Relaxed structures from a DFT study of P on N's site next to P on N's site in GaN (P63mc)

They can include metastable forms, forms that only their symmetry keeps from distorting, and reference structures, such as a clean host or a free molecule. Many lattices were held, and may come from another functional. Learned potentials proposed many of the starting structures, and made any amorphous part.

A supercell with the defect (36 Ga, 34 N and 2 P atoms), relaxed in r2SCAN:
72
Lattice="-7.9599 2.7574 5.1846 7.9599 -2.7574 5.1846 4.7759 8.2721 5.1846" pbc="T T T"
N 0.019 1.836 1.971
Ga -1.562 0.903 2.607
Ga 1.604 0.901 2.596
N 6.483 -1.809 4.54
N -1.617 0.967 4.546
N 1.61 1.047 4.546
N -3.203 3.692 4.538
N 0.008 3.668 4.546
N 3.184 3.671 4.539
N 4.84 0.979 4.552
Ga -3.2 1.876 5.126
Ga 4.757 4.585 5.135
Ga 3.14 7.375 5.119
Ga -0.015 1.857 5.189
Ga 3.234 1.865 5.188
Ga 6.412 1.874 5.201
Ga -1.591 4.509 5.198
Ga 1.608 4.545 5.202
Ga 5.016 -0.804 5.275
N 6.365 7.403 6.968
N 3.202 1.847 7.133
N 6.384 1.838 7.143
N -3.15 1.868 7.058
N 0.005 1.851 7.135
N -1.582 4.576 7.143
N 4.776 4.561 7.07
N 7.935 4.561 7.067
N 3.135 7.38 7.051
N 4.826 -0.893 7.198
N -4.765 4.583 7.156
N 1.606 4.586 7.153
N -0.01 7.306 7.194
Ga 7.949 6.448 7.5
Ga 4.778 6.45 7.492
Ga 0.027 9.182 7.748
Ga 4.788 0.947 7.791
Ga 7.966 0.916 7.785
Ga -1.594 0.961 7.79
Ga 1.603 0.987 7.81
Ga -3.174 3.667 7.788
Ga 0.011 3.68 7.795
Ga 3.202 3.681 7.787
Ga 6.359 3.679 7.776
Ga 9.499 3.665 7.795
Ga -4.798 6.416 7.795
Ga -1.601 6.399 7.804
Ga 1.613 6.425 7.787
N 1.616 0.951 9.723
N 6.359 3.543 9.729
N 3.158 3.621 9.738
N 9.552 3.597 9.731
N 0.02 3.688 9.743
N -1.623 6.433 9.721
N 1.507 6.429 9.725
P 4.729 6.445 9.703
P 8.021 6.433 9.707
N -3.219 9.186 9.705
N 0.002 9.184 9.702
Ga -1.61 10.131 10.23
Ga -0.062 7.342 10.318
Ga 3.182 1.814 10.397
Ga 0.069 1.858 10.395
Ga 1.608 4.603 10.376
Ga 4.783 4.378 10.452
Ga 7.938 4.366 10.457
Ga 2.951 7.462 10.467
Ga 6.377 7.602 10.564
N 1.593 4.592 12.322
N 4.769 4.553 12.377
N 3.116 7.383 12.396
N 6.362 7.399 12.466
Ga 4.737 6.428 12.939

A supercell with the defect (36 Ga, 34 N and 2 P atoms), relaxed in HSE06:
72
Lattice="-7.9599 2.7574 5.1846 7.9599 -2.7574 5.1846 4.7759 8.2721 5.1846" pbc="T T T"
N 0.019 1.837 1.97
Ga -1.562 0.904 2.607
Ga 1.603 0.902 2.595
N 6.482 -1.807 4.541
N -1.617 0.967 4.547
N 1.61 1.047 4.548
N -3.203 3.692 4.539
N 0.007 3.668 4.547
N 3.184 3.671 4.54
N 4.839 0.979 4.553
Ga -3.198 1.876 5.125
Ga 4.758 4.584 5.134
Ga 3.139 7.376 5.119
Ga -0.015 1.858 5.189
Ga 3.233 1.866 5.189
Ga 6.412 1.874 5.201
Ga -1.591 4.508 5.197
Ga 1.609 4.546 5.2
Ga 5.018 -0.803 5.275
N 6.364 7.403 6.966
N 3.202 1.847 7.135
N 6.383 1.838 7.144
N -3.151 1.868 7.058
N 0.005 1.851 7.136
N -1.582 4.575 7.144
N 4.777 4.561 7.069
N 7.935 4.561 7.067
N 3.135 7.379 7.052
N 4.825 -0.893 7.198
N -4.766 4.583 7.156
N 1.606 4.586 7.153
N -0.01 7.305 7.195
Ga 7.948 6.448 7.492
Ga 4.779 6.45 7.484
Ga 0.026 9.182 7.747
Ga 4.788 0.947 7.791
Ga 7.966 0.916 7.785
Ga -1.595 0.961 7.789
Ga 1.603 0.988 7.811
Ga -3.174 3.667 7.787
Ga 0.011 3.68 7.795
Ga 3.203 3.682 7.787
Ga 6.359 3.679 7.776
Ga 9.499 3.666 7.796
Ga -4.798 6.416 7.795
Ga -1.601 6.399 7.805
Ga 1.613 6.424 7.787
N 1.616 0.952 9.724
N 6.359 3.542 9.731
N 3.159 3.621 9.739
N 9.551 3.597 9.732
N 0.021 3.688 9.744
N -1.622 6.432 9.722
N 1.508 6.43 9.726
P 4.73 6.444 9.702
P 8.02 6.432 9.705
N -3.218 9.186 9.706
N 0.002 9.184 9.703
Ga -1.61 10.132 10.229
Ga -0.061 7.34 10.317
Ga 3.181 1.813 10.395
Ga 0.068 1.858 10.393
Ga 1.609 4.603 10.377
Ga 4.784 4.374 10.455
Ga 7.938 4.362 10.459
Ga 2.949 7.464 10.467
Ga 6.378 7.607 10.567
N 1.593 4.592 12.324
N 4.769 4.552 12.378
N 3.116 7.384 12.396
N 6.362 7.4 12.466
Ga 4.736 6.429 12.938

A supercell with the defect (36 Ga, 34 N and 2 P atoms), relaxed in PBEsol:
72
Lattice="-7.9599 2.7574 5.1846 7.9599 -2.7574 5.1846 4.7759 8.2721 5.1846" pbc="T T T"
N 0.02 1.837 1.971
Ga -1.561 0.903 2.608
Ga 1.604 0.901 2.596
N 6.484 -1.809 4.54
N -1.615 0.966 4.546
N 1.611 1.049 4.545
N -3.203 3.692 4.538
N 0.008 3.668 4.547
N 3.184 3.671 4.54
N 4.839 0.979 4.552
Ga -3.199 1.875 5.125
Ga 4.756 4.585 5.135
Ga 3.138 7.375 5.119
Ga -0.015 1.857 5.19
Ga 3.234 1.865 5.19
Ga 6.412 1.873 5.202
Ga -1.591 4.507 5.199
Ga 1.608 4.545 5.202
Ga 5.018 -0.804 5.274
N 6.365 7.404 6.965
N 3.202 1.848 7.134
N 6.384 1.839 7.144
N -3.151 1.868 7.057
N 0.005 1.851 7.135
N -1.583 4.575 7.143
N 4.777 4.561 7.07
N 7.935 4.56 7.067
N 3.135 7.379 7.051
N 4.826 -0.893 7.198
N -4.766 4.583 7.156
N 1.606 4.586 7.153
N -0.009 7.305 7.195
Ga 7.948 6.448 7.495
Ga 4.78 6.451 7.488
Ga 0.028 9.182 7.744
Ga 4.789 0.947 7.791
Ga 7.966 0.917 7.786
Ga -1.595 0.961 7.79
Ga 1.603 0.989 7.811
Ga -3.174 3.667 7.789
Ga 0.012 3.681 7.796
Ga 3.203 3.682 7.788
Ga 6.359 3.68 7.777
Ga 9.499 3.666 7.797
Ga -4.798 6.416 7.795
Ga -1.601 6.399 7.805
Ga 1.614 6.424 7.788
N 1.617 0.952 9.724
N 6.358 3.542 9.729
N 3.158 3.622 9.738
N 9.551 3.597 9.732
N 0.02 3.688 9.743
N -1.625 6.433 9.721
N 1.507 6.429 9.725
P 4.732 6.445 9.701
P 8.019 6.431 9.705
N -3.22 9.186 9.704
N 0.002 9.184 9.7
Ga -1.611 10.132 10.226
Ga -0.062 7.341 10.317
Ga 3.182 1.813 10.397
Ga 0.069 1.858 10.395
Ga 1.608 4.603 10.378
Ga 4.784 4.376 10.454
Ga 7.936 4.362 10.459
Ga 2.949 7.462 10.467
Ga 6.379 7.608 10.568
N 1.593 4.592 12.324
N 4.769 4.552 12.377
N 3.116 7.383 12.396
N 6.363 7.4 12.468
Ga 4.736 6.429 12.936

A supercell with the defect (36 Ga, 34 N and 2 P atoms), relaxed in RPBE:
72
Lattice="-7.9599 2.7574 5.1846 7.9599 -2.7574 5.1846 4.7759 8.2721 5.1846" pbc="T T T"
N 0.02 1.836 1.973
Ga -1.559 0.901 2.608
Ga 1.604 0.897 2.598
N 6.485 -1.809 4.539
N -1.614 0.965 4.546
N 1.612 1.048 4.544
N -3.204 3.693 4.538
N 0.008 3.668 4.547
N 3.183 3.671 4.54
N 4.84 0.978 4.552
Ga -3.201 1.875 5.123
Ga 4.755 4.587 5.134
Ga 3.136 7.376 5.116
Ga -0.015 1.855 5.19
Ga 3.236 1.864 5.19
Ga 6.414 1.874 5.204
Ga -1.591 4.506 5.2
Ga 1.608 4.544 5.204
Ga 5.017 -0.806 5.275
N 6.365 7.404 6.963
N 3.203 1.848 7.133
N 6.384 1.84 7.145
N -3.15 1.868 7.057
N 0.004 1.85 7.135
N -1.583 4.575 7.144
N 4.776 4.561 7.071
N 7.934 4.56 7.067
N 3.134 7.38 7.05
N 4.826 -0.893 7.199
N -4.766 4.583 7.158
N 1.606 4.586 7.154
N -0.009 7.305 7.196
Ga 7.947 6.448 7.497
Ga 4.78 6.451 7.488
Ga 0.028 9.18 7.739
Ga 4.789 0.948 7.79
Ga 7.967 0.917 7.786
Ga -1.596 0.962 7.79
Ga 1.603 0.991 7.81
Ga -3.175 3.666 7.79
Ga 0.011 3.68 7.797
Ga 3.204 3.683 7.789
Ga 6.359 3.683 7.779
Ga 9.497 3.666 7.797
Ga -4.8 6.416 7.795
Ga -1.601 6.398 7.804
Ga 1.616 6.424 7.788
N 1.617 0.953 9.724
N 6.358 3.543 9.728
N 3.158 3.622 9.738
N 9.55 3.596 9.732
N 0.021 3.689 9.744
N -1.626 6.433 9.721
N 1.508 6.428 9.724
P 4.732 6.446 9.7
P 8.02 6.431 9.704
N -3.222 9.186 9.702
N 0.003 9.183 9.698
Ga -1.611 10.13 10.221
Ga -0.063 7.342 10.316
Ga 3.182 1.814 10.4
Ga 0.07 1.859 10.398
Ga 1.61 4.604 10.378
Ga 4.785 4.38 10.453
Ga 7.936 4.365 10.459
Ga 2.951 7.461 10.468
Ga 6.379 7.604 10.567
N 1.593 4.593 12.323
N 4.768 4.554 12.377
N 3.116 7.383 12.397
N 6.362 7.399 12.47
Ga 4.735 6.428 12.931
